Q: What does PET-OMat-S (machine-learned potential) give for Ga3PAsSb (P3m1, trigonal) (+0.75% biaxial strain in the (0001) plane)?
A: The energy relative to the unstrained cell is 1.148 meV/atom and the mean in-plane stress, positive in tension is 0.951 GPa.

Task: estimate the PET-OMat-S (machine-learned potential) result for wurtzite CdO (+3% biaxial strain in the (11-20) plane).
Answer: energy relative to the unstrained cell 9.431 meV/atom and mean in-plane stress, positive in tension 2.946 GPa

Task: estimate the PBE result for Al3Sc2Y2N7 (R-3m, rhombohedral) (+5.4% shear strain between [1-100] and [0001]).
Answer: energy relative to the unstrained cell 12.29 meV/atom and shear stress 6.540 GPa

Q: What does Tersoff (force field) give for Ge4Si (C2/m, monoclinic) (+0.8% biaxial strain in the (100) plane)?
A: The energy relative to the unstrained cell is 1.576 meV/atom and the mean in-plane stress, positive in tension is 1.405 GPa.

Q: What does PBEsol give for Ti3ZrSi4 (P21/m, monoclinic) (+0.75% uniaxial strain along [010])?
A: The energy relative to the unstrained cell is 0.515 meV/atom and the uniaxial stress, positive in tension is 1.548 GPa.

Task: estimate the PBE result for In5PSb4 (R3m, rhombohedral) (-2.25% uniaxial strain along [0001]).
Answer: energy relative to the unstrained cell 3.714 meV/atom and uniaxial stress, positive in tension -1.501 GPa

Task: estimate the WC result for Sn3SiGe4 (Cm) (+0.5% biaxial strain in the (001) plane).
Answer: energy relative to the unstrained cell 0.447 meV/atom and mean in-plane stress, positive in tension 0.514 GPa

Q: What does PET-OMAD-S (machine-learned potential) give for Cu4Au3 (Imm2, orthorhombic) (-2% biaxial strain in the (001) plane)?
A: The energy relative to the unstrained cell is 4.116 meV/atom and the mean in-plane stress, positive in tension is -2.366 GPa.

Task: estimate the CHGNet 0.3.0 (machine-learned potential) result for MnCoB2 (Pmn21) (+1.2% uniaxial strain along [001]).
Answer: energy relative to the unstrained cell 0.551 meV/atom and uniaxial stress, positive in tension 2.012 GPa

Task: estimate the r2SCAN+rVV10 result for HfSeTe (C2/m, monoclinic) (-1.5% uniaxial strain along [010]) (remark: doubtful: it includes the strain energy of another functional's geometry).
Answer: energy relative to the unstrained cell 6.452 meV/atom

Q: What does r2SCAN+D4 give for tetragonal BiOBr (P4/nmm) (-0.75% uniaxial strain along [100])?
A: The energy relative to the unstrained cell is 0.351 meV/atom and the uniaxial stress, positive in tension is -0.700 GPa.

Q: What does r2SCAN give for Ga5AlSb6 (P3m1) (+0.75% biaxial strain in the (11-20) plane)?
A: The energy relative to the unstrained cell is 1.052 meV/atom and the mean in-plane stress, positive in tension is 0.839 GPa.